{"compound": "TaNbWSi6", "space_group": "Fmm2, No. 42", "method": "r2SCAN+D3(BJ)-ATM", "density of states within about 0.2 eV of the Fermi level [states/eV per atom]": 0.243}
{"compound": "TiTaSb", "space_group": "I4/mmm", "system": "(001) surface, 14.3 Å film", "method": "BEEF-vdW", "density of states within about 0.2 eV of the Fermi level [states/eV per atom]": 0.786}
{"compound": "BaIn4Sb2(010)", "space_group": "C2/m, No. 12", "system": "slab thickness = 5.1 Å", "method": "PBEsol", "density of states within about 0.2 eV of the Fermi level [states/eV per atom]": 0.503}
{"compound": "As3Se4", "space_group": "R-3m, No. 166", "system": "ultrathin sheet, number of layers: 1", "method": "rev-vdW-DF2", "density of states within about 0.2 eV of the Fermi level [states/eV per atom]": 0.397}
{"compound": "BaMgCu", "space_group": "P4/nmm, No. 129", "method": "PBEsol", "density of states within about 0.2 eV of the Fermi level [states/eV per atom]": 0.750, "shear modulus (Hill average) [GPa]": 11.38, "Young's modulus (Hill average) [GPa]": 28.44, "elastic constant C11 [GPa]": 42.47, "elastic constant C12 [GPa]": 14.68, "elastic constant C13 [GPa]": 13.96}
{"compound": "InAu2Sb", "space_group": "R-3m", "method": "r2SCAN-L", "density of states within about 0.2 eV of the Fermi level [states/eV per atom]": 0.458, "mean Fermi velocity [10⁵ m/s]": 10.48}
{"compound": "EuAu2Ge2(100)", "space_group": "I4/mmm, No. 139", "system": "slab thickness = 6.6 Å", "method": "HISS", "density of states within about 0.2 eV of the Fermi level [states/eV per atom]": 0.408, "spin polarisation near the Fermi level [%]": -31.20, "largest spin moment on one atom [μB]": 7.010}
{"compound": "RuIr3Co", "system": "(001)-oriented film, ca. 10 Å thick, in the ordered crystal's own setting, outermost Ir sites occupied by Cu", "method": "r²SCAN", "density of states within about 0.2 eV of the Fermi level [states/eV per atom]": 1.103, "spin polarisation near the Fermi level [%]": -11.56, "largest spin moment on one atom [μB]": 1.952}